When U2AsP [C2/c] is calculated with r²SCAN+rVV10, the net moment is 0.00 μB/atom. When MnCrVS3 [Cc] is calculated with r2SCAN, the net moment is 0.00 μB/atom. When G-phase Fe16Nb6Si7 is calculated with r2SCAN, the net moment is 0.00 μB/atom. We ran r2SCAN on WO5P [Pnma] (remark: the magnetic order is undecided) and found that its net moment is 0.14 μB/atom. We ran r2SCAN on Tl4CuO2I2 [Ibam] and found that its net moment is 0.00 μB/atom. We ran r²SCAN+rVV10 on Mo4La3O16F [P-1] and found that its net moment is 0.00 μB/atom. We ran r2SCAN on Co3Te8 [R-3] and found that its net moment is 0.09 μB/atom. When Sc4Zr3O12 [R3] is calculated with PBE, the net moment is 0.00 μB/atom. We ran r²SCANh on MgP4 [P21/c] and found that its net moment is 0.00 μB/atom. When EuSb2O4Cl [P4/mmm] is calculated with r²SCAN+rVV10, the net moment is 0.00 μB/atom. When SnCdTl2Te4 [I-42m] is calculated with r2SCAN, the net moment is 0.00 μB/atom. We ran r2SCAN on InAu4Gd [F-43m] (remark: the magnetic order is undecided) and found that its net moment is 0.00 μB/atom. We ran r²SCAN+rVV10 on YAl3C3 [P63/mmc] and found that its net moment is 0.00 μB/atom. We ran r²SCAN+rVV10 on N2H8CoCl6 [I4/m] and found that its net moment is 0.00 μB/atom. When VCsCl3 [P63/mmc] is calculated with r²SCAN+U+rVV10, the net moment is 0.00 μB/atom. We ran PBE on YNa3Br6 [R3] and found that its net moment is 0.00 μB/atom.